Simulation summary

cubic Laves phase LaIr₂ was studied in r2SCAN, where its mean Bader charge on lanthanum atoms equals 1.49 e and its mean Bader charge on iridium atoms equals -0.74 e.